First-principles data

Formula, Symmetry, System, Method, Remark, Result
PtAl, P213, -, PBEsol on rescaled r2SCAN geometries, not checked against measurements, bulk ballistic conductance per area at 300 K (along [001]) 0.209 ×10¹⁵ S/m²
"aqueous conversion of [Ta(NO2)(OH)4(H2O)] (distorted octahedral, singlet, ligand bound by 1 O) to [Ta(NO2)(OH)4] (octahedral, singlet, ligand bound by 2 O)", -, "balanced by liquid water; ligand, in any protonation state: nitrite", PBE0-D3(BJ)/SMD//B3LYP-D4 with no outer waters, not checked against measurements, standard Gibbs energy change at 25 °C 9.6 kJ/mol
7-layer stack of H-MoTe2 in AbA BcB CaC AbA BcB CaC AbA stacking, -, "sites lettered from the bottom, anions in capitals", optB86b-vdW, not checked against measurements, calculated band gap 0.66 eV
"(Sc, Mo) co-doped monoclinic ZrO₂ (P21/c) with 6.25% Sc and 3.12% Mo on the cation sites", -, "stress-free, one quasi-random Zr29Sc2MoO64 cell", DFT (r2SCAN), not checked against measurements, shortest edge of the pseudocubic cell 5.143 Å; middle edge of the pseudocubic cell 5.212 Å; longest edge of the pseudocubic cell 5.326 Å